1. amorphous Ta36Si14N50: r²SCAN (remark: not checked against measurements; a learned potential made the glass) mean number of N neighbors of a Si atom (within 2.2 Å) 2.4